Q: What does rev-vdW-DF2 give for the reaction AlH3Cl* → AlH3* + Cl* on Al-terminated θ-CuAl2(001)?
A: The d(Al–Cl) at the transition state for the bond being cleaved is 4.17 Å, the imaginary frequency of the transition state (magnitude, rigid slab) is 58 cm-1 and the ΔE_ZPE‡ for the forward reaction is -0.04 eV.

Task: estimate the rev-vdW-DF2 result for AlCl2I* → AlClI* + Cl* on Al/Rh-terminated RhAl(110) (remark: the saddle has no imaginary mode on a rigid slab).
Answer: d(Al–Cl) at the transition state for the bond being cleaved 3.23 Å, q_ads(TS), net Bader charge -0.05 e and ΔE_ZPE‡ for the forward reaction 0.00 eV

Task: estimate the rev-vdW-DF2 result for Al(C2H5)Cl* → Al(C2H5)* + Cl* on Al/Sc-terminated Al3Sc(111).
Answer: d(Al–Cl) at the transition state for the bond being cleaved 3.11 Å, imaginary frequency of the transition state (magnitude, rigid slab) 50 cm-1, q_ads(TS), net Bader charge -0.37 e and ΔE_ZPE‡ for the forward reaction -0.01 eV

Q: What does rev-vdW-DF2 give for the reaction AlClF2* → AlF2* + Cl* on Al-terminated Al3Ti(110)?
A: The d(Al–Cl) at the transition state for the bond being cleaved is 3.02 Å, the imaginary frequency of the transition state (magnitude, rigid slab) is 81 cm-1, the q_ads(TS), net Bader charge is -1.41 e and the ΔE_ZPE‡ for the forward reaction is -0.01 eV.